DFT results

compound	case	theory	remark	isotropic ¹⁷O hyperfine constant A_iso [MHz]	anisotropic ¹⁷O hyperfine coupling constant b (A∥ = a + 2b) [MHz]	electric quadrupole interaction constant eQV_zz/h of O-17 [MHz]	quadrupolar asymmetry parameter ηQ	net unpaired spin inside the atomic Voronoi polyhedron [electrons]	s-projected spin magnetization within the atom's PAW sphere [electrons]
ferroelectric orthorhombic HfO2	Sc–F complex (ScHf–FO), charge +1, spin 1/2, on the O site with 3 Hf at a mean 2.10 Å, about C1 symmetry, nucleus: O with 3 Hf at 2.03 to 2.23 Å, 2.56 Å from the atom with the most spin	hybrid DFT (HSE06)	a lower, rearranged state exists; the electron may be partly the host's own	-15.7	-17.1	2.20	0.81	0.099	0.003